Calculated properties

formula; system; method; remark; A_iso(⁶⁹Ga) [MHz]; b(⁶⁹Ga) (axial hf term, A∥ = a + 2b) [MHz]
wurtzite GaN; V(Ga)-Fe(Ga), charge -3, spin 5/2, about C1 symmetry, nucleus: Ga with 4 N at 1.92 to 1.96 Å, 3.2 Å from the atom with the most spin, the lower in isotropic coupling's size of 2 such; HSE06 hybrid DFT; the isotropic part lacks core polarization; 6.11; 0.86